DFT results

When an O atom (bonded to 3 Ga; 2.86 Å from the defect) at an O vacancy (charge 0; the missing O was bonded to 2 Ga; nearest metals Ga at 1.4 Å, Ga at 1.6 Å, Ga at 2.7 Å, Ga at 3.6 Å and Ga at 3.6 Å) in amorphous Ga2O3 is calculated with LAK on r2SCAN geometries (remark: such values missed their lab check; a learned potential made the glass), the nuclear quadrupole coupling constant C_Q of ¹⁷O is 6.14 MHz. When an O atom (bonded to 2 In and 1 Ga; 3.57 Å from the defect) at an O vacancy holding one H (charge -1; as H on metal; the missing O was bonded to 3 In; nearest metals In at 1.8 Å, In at 2.3 Å, In at 2.5 Å, Zn at 2.9 Å and Ga at 3.0 Å) in amorphous mixed oxide of indium, gallium and zinc in the atomic proportions 2:3:1 is calculated with r²SCAN (remark: such values missed their lab check; a learned potential made the glass; metals trap two of the electrons, and in HSE06 such forms are almost never as stable as charge +1), the nuclear quadrupole coupling constant C_Q of ¹⁷O is 4.44 MHz and the EFG asymmetry parameter η is 0.50. We ran r²SCAN on an O atom (bonded to 1 In and 2 Ga at 1.82 to 2.14 Å) (the higher in coupling of 2 such) in amorphous In-Ga oxide (In:Ga = 1:5) (defect-free, quenched sample 4) (remark: such values missed their lab check; a learned potential made the glass) and found that its nuclear quadrupole coupling constant C_Q of ¹⁷O is 6.24 MHz and its EFG asymmetry parameter η is 0.35. We ran LAK on r2SCAN geometries on an O atom (bonded to 2 Ga and 1 Zn; 2.94 Å from the defect) at an O vacancy (charge 0; the missing O was bonded to 2 Ga and 1 Zn; nearest metals Ga at 1.5 Å, Ga at 1.6 Å, Zn at 2.4 Å, Zn at 3.1 Å and Ga at 3.2 Å) in amorphous gallium zinc oxide with an atomic Ga:Zn ratio of 2:1 (remark: such values missed their lab check; a learned potential made the glass) and found that its nuclear quadrupole coupling constant C_Q of ¹⁷O is 4.41 MHz. When an O atom (bonded to 4 In; 3.67 Å from the defect) at interstitial H (charge -1; as a hydroxyl; nearest metals In at 2.4 Å, In at 2.7 Å, In at 2.7 Å, In at 3.3 Å and In at 3.4 Å) in amorphous In-Zn oxide (In:Zn = 2:1) is calculated with r²SCAN (remark: such values missed their lab check; a learned potential made the glass; it may ionize in a larger cell; metals trap two of the electrons, and in HSE06 such forms are almost never as stable as charge +1), the nuclear quadrupole coupling constant C_Q of ¹⁷O is -1.93 MHz and the EFG asymmetry parameter η is 0.52. We ran r²SCAN on an O atom (bonded to 2 In and 2 Ga; 2.76 Å from the defect) at an O vacancy holding one H (charge +1; as H on metal; the missing O was bonded to 2 In, 1 Ga and 1 Zn; nearest metals Ga at 1.9 Å, Zn at 2.1 Å, In at 2.3 Å, In at 2.7 Å and In at 3.2 Å) in amorphous mixed oxide of indium, gallium and zinc in the atomic proportions 3:2:1 (remark: such values missed their lab check; a learned potential made the glass) and found that its nuclear quadrupole coupling constant C_Q of ¹⁷O is -2.31 MHz and its EFG asymmetry parameter η is 0.68. When an O atom (bonded to 2 In and 2 Zn at 1.92 to 2.25 Å) in amorphous In-Zn oxide (In:Zn = 1:2) (defect-free, quenched sample 6) is calculated with HSE06 on r2SCAN geometries (remark: such values missed their lab check; a learned potential made the glass; the sign means little, as η is near 1), the nuclear quadrupole coupling constant C_Q of ¹⁷O is -1.61 MHz. When an O atom (bonded to 2 In and 1 Zn; 2.91 Å from the defect) at interstitial H (charge -1; as H on metal; nearest metals Ga at 1.6 Å, In at 1.9 Å, Zn at 2.7 Å, Zn at 3.0 Å and Ga at 3.2 Å) in amorphous mixed oxide of indium, gallium and zinc in the atomic proportions 2:1:3 is calculated with HSE06 on r2SCAN geometries (remark: such values missed their lab check; a learned potential made the glass; usually not the lowest form at this charge), the nuclear quadrupole coupling constant C_Q of ¹⁷O is 5.00 MHz. When an O atom (bonded to 2 Ga and 2 Zn; to 2 Ga and 1 Zn without the defect; 3.54 Å from the defect) at interstitial H (charge -1; as a hydroxyl; nearest metals Zn at 2.4 Å, Zn at 2.6 Å, Zn at 2.7 Å, Zn at 2.7 Å and Zn at 2.7 Å) in amorphous gallium zinc oxide with an atomic Ga:Zn ratio of 1:5 is calculated with LAK on r2SCAN geometries (remark: such values missed their lab check; a learned potential made the glass; metals trap two of the electrons, and in HSE06 such forms are almost never as stable as charge +1; includes a lasting rearrangement of the glass), the nuclear quadrupole coupling constant C_Q of ¹⁷O is 3.23 MHz. We ran HSE06 on r2SCAN geometries on an O atom (bonded to 4 In; 3.35 Å from the defect) (the lower in coupling of 2 such) at an O vacancy with one H 3.7 Å away (charge -1; as H on metal; the missing O was bonded to 3 In; the metals nearest to the vacant site are In at 1.9 Å, In at 2.0 Å, In at 2.4 Å, In at 2.7 Å and Zn at 4.0 Å) in amorphous indium zinc oxide with an atomic In:Zn ratio of 5:1 (remark: such values missed their lab check; a learned potential made the glass; the structure isn't a minimum in HSE06; it may ionize in a larger cell; metals trap two of the electrons, and in HSE06 such forms are almost never as stable as charge +1) and found that its nuclear quadrupole coupling constant C_Q of ¹⁷O is 1.38 MHz. When an O atom (bonded to 2 Ga and 1 Zn; 2.42 Å from the defect) at interstitial H (charge +1; as a hydroxyl; nearest metals Ga at 2.4 Å, Zn at 2.7 Å, Ga at 2.8 Å, Zn at 2.8 Å and Ga at 3.4 Å) in amorphous gallium zinc oxide with an atomic Ga:Zn ratio of 1:1 is calculated with r²SCAN (remark: such values missed their lab check; a learned potential made the glass), the nuclear quadrupole coupling constant C_Q of ¹⁷O is 4.95 MHz and the EFG asymmetry parameter η is 0.20. When an O atom (bonded to 3 In and 1 Ga at 1.92 to 2.39 Å) in amorphous indium gallium oxide with an atomic In:Ga ratio of 2:1 (defect-free, quenched sample 5) is calculated with HSE06 on r2SCAN geometries (remark: such values missed their lab check; a learned potential made the glass), the nuclear quadrupole coupling constant C_Q of ¹⁷O is 2.71 MHz.